First-principles data

At the DFT (LDA) level, V2S (P4/nmm) shows a density of states N(E) averaged over approximately E_F ± 0.4 eV of 0.741 states/eV per atom.
At the DFT (LDA) level, cubic molybdenum (Mo) (Im-3m) shows a density of states N(E) averaged over approximately E_F ± 0.4 eV of 0.677 states/eV per atom.
According to DFT-PBEsol, a neutral Rh vacancy (site 3 of 3) in Sr3Rh8B6 (Fmmm) (34-atom cell) has a density of states N(E) averaged over approximately E_F ± 0.4 eV of 0.272 states/eV per atom.
According to HISS, substitutional B on the C site (B_C) (site 1 of 3) in rhombohedral V2Nb2C3 (R3m) (1 out of 12) has a density of states N(E) averaged over approximately E_F ± 0.4 eV of 0.371 states/eV per atom.
At the hybrid DFT (HSE06) level, a neutral vacant Se site (Va_Se) (site 4 of 6) in monoclinic MoWTaSe6 (Cm) (27-atom supercell) shows a density of states N(E) averaged over approximately E_F ± 0.4 eV of 0.256 states/eV per atom.
At the r²SCAN+SOC level, substitutional Sn on the Ta site (Sn_Ta) in tetragonal Ta2Ti (I4/mmm) (1 out of 18) shows a density of states N(E) averaged over approximately E_F ± 0.4 eV of 1.363 states/eV per atom.
According to DFT-PBEsol, a neutral vacant Cr site (Va_Cr) in tetragonal AuPd2Cr (P4/mmm) (32-atom supercell) has a density of states N(E) averaged over approximately E_F ± 0.4 eV of 1.000 states/eV per atom, a spin polarisation in the vicinity of the Fermi level of 61.91 %, a total magnetic moment per cell of 21.53 μB and a maximum local spin moment of 3.221 μB.
At the DFT (r2SCAN) level, substitutional Y on the Zr site (Y_Zr) in tetragonal In5IrZr (P4/mmm) (1 out of 4) shows a density of states N(E) averaged over approximately E_F ± 0.4 eV of 0.378 states/eV per atom.
According to DFT (r2SCAN), Sn substituting for Ge (site 1 of 2) in IrPd3Ge2Si2 (Pm) (1 in 8) has a density of states N(E) averaged over approximately E_F ± 0.4 eV of 0.242 states/eV per atom.
According to DFT (LDA), substitutional Pd on the Ru site (Pd_Ru) in rhombohedral CoRuVSi3 (R3m) (1 out of 4) has a density of states N(E) averaged over approximately E_F ± 0.4 eV of 0.624 states/eV per atom.
At the hybrid DFT (HSE06) level, substitutional Fe on the Pt site (Fe_Pt) in cubic Pt2Ba (Fd-3m) (1 out of 16) shows a density of states N(E) averaged over approximately E_F ± 0.4 eV of 0.403 states/eV per atom, a spin polarisation in the vicinity of the Fermi level of -19.88 %, a total magnetic moment per cell of 2.677 μB and a maximum local spin moment of 3.283 μB.
At the r²SCAN+rVV10 level, a neutral vacant Ag site (Va_Ag) in tetragonal CuAgCo2 (I4/mmm) (36-atom supercell) shows a density of states N(E) averaged over approximately E_F ± 0.4 eV of 0.598 states/eV per atom, a spin polarisation in the vicinity of the Fermi level of -54.93 %, a total magnetic moment per cell of 33.94 μB and a maximum local spin moment of 2.033 μB.
According to MS-PBEl, NbMoCr4 (F-43m) has a density of states N(E) averaged over approximately E_F ± 0.4 eV of 1.179 states/eV per atom.
According to DFT (LDA), a neutral Ga-on-Fe antisite in FeCoGaSi (F-43m) (32-atom cell) has a density of states N(E) averaged over approximately E_F ± 0.4 eV of 0.587 states/eV per atom, a spin polarisation in the vicinity of the Fermi level of 14.44 %, a total magnetic moment per cell of 2.494 μB and a maximum local spin moment of 0.308 μB.
At the DFT-PBEsol level, monoclinic Zr2Hf4C3O2 (C2) shows a density of states N(E) averaged over approximately E_F ± 0.4 eV of 0.278 states/eV per atom, a G_VRH of 124.0 GPa, a Hill Young's modulus E_H of 309.8 GPa, a ΔH_mix relative to Zr6C3O2 (C2/m) and Hf6C3O2 (C2/m) of -2.232 meV per atom, a ν (Hill average) of 0.250 and a v_L (polycrystal) of 5.782 km s⁻¹.
According to BEEF-vdW, substitutional Hg on the Al site (Hg_Al) in CaF2-type platinum dialuminide (1 out of 16) has a density of states N(E) averaged over approximately E_F ± 0.4 eV of 0.392 states/eV per atom.